DFT results

* MnVTe4 (manganese vanadium telluride) in P2/m, #10: r²SCAN+rVV10 calculated layer band gap 0.00 eV
* TaSe2 (tantalum selenide) in P63/mmc, #194: DFT-HSE06 calculated layer band gap 0.66 eV
* C12H8Cu2N4S3 in P2/c: DFT-HSE06 calculated layer band gap 2.19 eV
* Li2PaBr6 (lithium protactinium bromide) in P-31m, #162: DFT-HSE06 calculated layer band gap 3.36 eV
* Li2PdI6 (lithium palladium iodide) in P-31m, #162: DFT-HSE06 calculated layer band gap 1.39 eV
* SiSe2 in P21/c: DFT-HSE06 calculated layer band gap 3.59 eV
* Bi2SnTe4 (bismuth tin telluride) in R-3m, #166: DFT-HSE06 calculated layer band gap 1.09 eV
* PbS in I4/mmm: DFT-HSE06 calculated layer band gap 2.37 eV
* Cl2 Se2 Y1 in C2/m, #12: DFT-HSE06 calculated layer band gap 2.07 eV
* MnIrSe4 (manganese iridium selenide) in P2/m, #10: r²SCAN+rVV10 calculated layer band gap 0.00 eV
* ZrSn2F8 (zirconium tin fluoride) in C2/m, #12: DFT-HSE06 calculated layer band gap 5.66 eV
* GaBr (gallium bromide) in C2/m, #12: DFT-HSE06 calculated layer band gap 1.46 eV
* PdSnSe4 (palladium tin selenide) in P2/m, #10: r²SCAN+rVV10 calculated layer band gap 0.67 eV, calculated layer least direct gap 0.88 eV, calculated layer band gap with spin-orbit coupling 0.67 eV
* CuAlTe2 (copper aluminum telluride) in Pm, #6: DFT-HSE06 calculated layer band gap 1.99 eV
* MnSnSe3 (manganese tin selenide) in P21/m, #11: r²SCAN+rVV10 calculated layer band gap 0.00 eV
* MgV2Cl6 (magnesium vanadium chloride) in C2/m, #12: DFT-HSE06 calculated layer band gap 4.44 eV
* In2Se5 in C2/c: DFT-HSE06 calculated layer band gap 2.43 eV
* Er1 Ge1 I2 Tm1 in R3m, #160: DFT-HSE06 (remark: 4f levels left out) calculated layer band gap 0.57 eV
* LaPtCl (lanthanum platinum chloride) in R-3m, #166: r²SCAN+rVV10 calculated layer band gap 1.38 eV, calculated layer least direct gap 1.54 eV, calculated layer band gap with spin-orbit coupling 1.35 eV
* BiPd2Te2 in P63/mmc: r²SCAN+rVV10 calculated layer band gap 0.00 eV
* B2 Ca1 H10 N2 in C2, #5: DFT-HSE06 calculated layer band gap 5.28 eV
* As1 Se3 Si1 in R-3, #148: r²SCAN+rVV10 calculated layer band gap 2.28 eV, calculated layer least direct gap 2.49 eV
* AcZnI (actinium zinc iodide) in P-3m1, #164: DFT-HSE06 calculated layer band gap 0.16 eV
* GaTe (gallium telluride) in C2/m, #12: DFT-HSE06 calculated layer band gap 1.65 eV
* PuO2(SeO3) in P21/m: DFT-HSE06 calculated layer band gap 3.15 eV
* B1 N1 in P-6m2, #187: DFT-HSE06 calculated layer band gap 5.65 eV
* IrVSe4 (iridium vanadium selenide) in Cm, #8: DFT-HSE06 calculated layer band gap 1.02 eV
* YAsS4 in P-1: r²SCAN+rVV10 calculated layer band gap 2.07 eV, calculated layer least direct gap 2.10 eV
* Dy2Te5O13 in P-1: DFT-HSE06 (remark: 4f levels left out) calculated layer band gap 4.33 eV
* TaWTeSe3 in Pm: DFT-HSE06 calculated layer band gap 0.62 eV
* MgSnGe2Cl8 in P-1: DFT-HSE06 calculated layer band gap 3.89 eV
* Ba3 Bi2 S4 Te2 in R-3m, #166: DFT-HSE06 calculated layer band gap 1.88 eV